Simulation summary

compound & space group & case & theory & electronic DOS in a window of about ±0.4 eV centered on the Fermi energy [states/eV per atom] \\
\hline
MoRu & #187 & copper incorporated on the ruthenium sublattice (CuRu), 1 in every 18 substituted & PBE & 0.902 \\